Calculated properties

hexagonal Ti₂Ir₂SiGe in P-6m2, no. 187 by DFT (LDA) (remark: doubtful: the cell and its end members may not have kept one structure) → energy of mixing from TiIrGe and TiIrSi in the P-6m2 structure 5.823 meV/atom